Calculated properties

Dy2O3 in Ia-3, In on Dy's site, on the 8a site with 6 O neighbours at a mean 2.28 Å by DD-RSH-CAM (remark: this charge state isn't settled) => distance from the In atom to its nearest neighbour, O (charge -2) 2.53 Å, displacement of the In atom from the lattice site (charge -2) 0.42 Å
gas-phase ion-pair formation e⁻ + GeCl2(SMe2) → GeCl(SMe2)⁺ + Cl⁻ + e⁻ by B2GP-PLYP-D3(BJ)//ωB97X-D3(BJ) (remark: not checked against measurements) => thermochemical threshold energy at 0 K 6.73 eV
perovskite-type SrTiO3 in which barium replaces 1 of the strontium atoms in 4 formula units, (111) film at +2% biaxial strain, space group Pm, pseudocubic axes a ≤ b ≤ c by DFT-LDA (remark: not checked against measurements; for one orientation of the dopants; its symmetry isn't settled; omits the quantum motion that keeps real SrTiO3 non-polar; includes local shifts around the defects) => mean polar displacement of Ti along a 0.089 Å, mean polar displacement of Ti along b 0.072 Å, mean polar displacement of Ti along c 0.072 Å
gaseous W(HCOO)F5 by ωB97X-D3(BJ) => dipole moment 2.67 D
4H-carborundum, Ni_i center, 4H polytype, neutral, 1e20 defects/cm³, 300 K, relaxation-time approximation by r²SCAN + T-matrix and Boltzmann transport (remark: this method missed its lab check) => phonon frequency (below which 50% of the heat is carried) 2.6 THz, phonon mean free path (below which 50% of the heat is carried) 910 nm
Ti(N(CH3)2)2(HCl)NCl adsorbed on N/Ti-terminated TiN(100) by rev-vdW-DF2 => longest Ti-Cl bond length within the adsorbate 2.75 Å, Cl-H bond length within the adsorbate 1.34 Å
substrate-free HfO2 film with a thickness of 3 cation layers, cut parallel to the (111) plane of the polar Pca21 crystal, polar axis: c, in-plane lattice: relaxed, reference area: as cut, adsorbates: none by r²SCAN on r²SCAN+rVV10 geometries (remark: not checked against measurements) => energy of the crystal that it was cut from relative to the bulk monoclinic (P21/c) phase 61.7 meV per cation, vacuum level at the polarization's positive face minus that at its negative face -1.39 eV
bare Mo(110) surface, reaction HfCp(OMe)3 → C8H13HfO3* + H* (by C-H scission; HfCp(OMe)3 = (cyclopentadienyl)trimethoxohafnium), in-plane cell area 1.12 nm² by rev-vdW-DF2//r²SCAN+rVV10 (remark: not checked against measurements) => reaction energy (from the separated reactants to the adsorbed products) -3.25 eV
amorphous InGaZnO4 with a low mass density of 5.53 g cm⁻³, O atom (bonded to 1 In, 2 Ga and 1 Zn at 1.87 to 2.22 Å), pristine structure from quench run 1 by HSE06 on r²SCAN geometries (remark: such values missed their lab check; a learned potential made the glass) => quadrupole coupling C_Q of ¹⁷O -2.75 MHz
amorphous Si3N4 with 4.3 NH2 and 4.3 NH per nm², surface Si atom (bonded to 3 N, and to F of the adsorbate; 1.3 Å below the adsorbate-free surface's top heavy atom) beside reacted MoF6 (split into F5Mo (on N) and F (on Si)), coverage 0.86 per nm² by r²SCAN on r²SCAN+rVV10 geometries (remark: one small patch, and a learned potential made the glass; the surface is metastable, as it has a lower form; other products may be lower) => Bader charge of Si (ground state) 3.13 e, Bader charge of Si (with the core hole, counting its charge) 3.19 e
W in Im-3m, ⟨100⟩ edge dislocation, Burgers vector ⟨100⟩, line along ⟨011⟩, glide plane (011), dipole array with cores 20 Å apart by r²SCAN on PBEsol geometries (remark: not checked against measurements) => line energy (core and elastic parts) 3.134 eV/Å
gaseous Ga2(NHtBu)2Cl4 in the saturated vapor over solid Ga2(NHtBu)2Cl4, molecular crystal in the P21/c structure, primitive cell of 2 formula units by PBE0-D4//rev-vdW-DF2 (remark: the same calculation in rev-vdW-DF2 missed its lab check on differences between like compounds; melting and decomposition are ignored; this method overstates metal-organics' vapor pressures, on average over tenfold; a very soft mode may overstate the entropy and pressure) => mole fraction (at the temperature where the vapor pressure is 1 Torr) 1
sinoite (disilicon dinitride oxide), La_Si center by DD-RSH-CAM (remark: the carriers may be the host's own; this method missed its lab check on levels) => zero phonon line (electron capture at charge 0) 5.07 eV, relaxation energy (electron capture at charge 0) 1.73 eV, mean phonon energy (electron capture at charge 0) 80 meV, classical barrier to nonradiative capture (electron capture at charge 0) 1.62 eV, emission peak if radiative (electron capture at charge 0) 3.34 eV, emission width at 300 K (electron capture at charge 0) 0.92 eV
Se on S's site in free-standing monolayer 1T-ZrS2 by HSE06 hybrid DFT (remark: a lower bound, as the guest's own compounds aren't counted; not checked against measurements) => formation energy when neutral (Zr-rich, with Se from solid Se) -2.35 eV, formation energy when neutral (S-rich, with Se from solid Se) 0.30 eV
carbon incorporated substitutionally at one lattice site 1.9 Å into ferromagnetic cobalt from its (0001) surface, off-site relaxation of C by RPBE on rescaled rev-vdW-DF2 geometries (remark: the same calculation in rev-vdW-DF2 missed its lab check on pure metals) => substitution energy (C taken from gaseous CH4 minus 2 H2, Co returned to ferromagnetic solid Co) 3.84 eV, segregation energy (from the like site 4.0 Å deep, negative if this site is favored) 0.06 eV
Al3Ti in I4/mmm, interstitial C, D022 structure by r2SCAN meta-GGA (remark: not checked against measurements) => formation energy relative to that of C's most stable site (extreme Al-rich limit, where a native defect costs no energy) 0.00 eV, formation energy relative to that of C's most stable site (extreme Ti-rich limit, where a native defect costs no energy) 0.00 eV, formation energy relative to that of C's most stable site (chemical potentials midway between their two extremes) 0.00 eV
CH3-terminated amorphous SiO2 (4.1 Si-CH3 nm⁻²), C atom (in a molecule with no bond to the surface; bonded to H, 2 C and Hf; one of 5 alike) of intact adsorbed HfCp(NMe2)3, surface coverage 0.69 nm⁻² by PBEsol ΔSCF on r²SCAN+rVV10 geometries (remark: not checked against measurements; one small patch, and a learned potential made the glass) => core-level C 1s binding-energy shift (relative to C bonded to H, 2 C and Hf in gaseous HfCp(NMe2)3) -0.81 eV
amorphous Al2O3 with 7.2 OH groups/nm², C atom (bonded to O and 2 C; C-O 1.27 Å, C-C 1.39 to 1.54 Å) of intact adsorbed hexafluoroacetylacetone (enol), surface coverage 0.90 nm⁻² by r²SCAN+rVV10 (remark: one small patch, and a learned potential made the glass; the surface is metastable, as it has a lower form) => height above the adsorbate-free surface's top heavy atom 1.3 Å
*CH3C(O)CHC(CH2)O + *O → *CH2C(O)CHC(CH2)O + *OH on Rh(111) by r²SCAN+rVV10//rev-vdW-DF2 (remark: the same calculation in rev-vdW-DF2 missed its lab check; the barrier may be too low, as DFT didn't follow the whole path; the slab's lower magnetic state isn't used) => activation barrier from the separately adsorbed reactants 0.89 eV
perovskite-type SrTiO3 in which hafnium replaces 1 of the titanium atoms in 4 formula units, (111) film biaxially strained by 0%, P1 structure, pseudo-cubic cell with a ≤ b ≤ c by DFT-LDA (remark: the same calculation in r2SCAN+rVV10 missed its lab check; for one orientation of the dopants; the cell is polar, so this may be a frozen ferroelectric's response; r2SCAN+rVV10 missed a lab check of how strain shifts anatase's soft mode; omits the quantum motion that keeps real SrTiO3 non-polar) => soft-mode frequency along a 74 cm-1, soft-mode frequency along b 84 cm-1, soft-mode frequency along c 53 cm-1, soft-mode share of the ionic permittivity along a 0.74, soft-mode share of the ionic permittivity along b 0.60, soft-mode share of the ionic permittivity along c 0.13
gas-phase reaction InH2(OiPr) → InH(OiPr) + H by PBE0-D3(BJ) (remark: not checked against measurements) => bond dissociation enthalpy at 298 K 275.7 kJ/mol, reaction entropy at 298 K and 1 bar 110 J/(mol K)
MnCl2(10-14), reaction Mn(CH3)* + Cl* + CH4(g) → Mn(CH3)2* + HCl(g) at a top Mn atom (originally bonded to 5 Cl), 1.58 nm² cell by HSE06-D3(BJ)//r²SCAN+rVV10 (remark: not checked against measurements; a state may be metastable) => reaction energy of the ligand's uptake 2.68 eV
Ti in P63/mmc, randomly placed interstitial H atoms, 6.2 per 100 lattice sites by DFT (PBEsol) => typical distance from H to the nearest H 3.04 Å, typical distance from H to the nearest Ti 2.04 Å, typical distance from Ti to the nearest Ti 2.82 Å
gaseous In(OMe)3, name: trimethoxoindium by ωB97M-V//ωB97X-D3(BJ) => change in the cation's energy on relaxing from the neutral's geometry -0.96 eV, change in the anion's energy on relaxing from the neutral's geometry -1.23 eV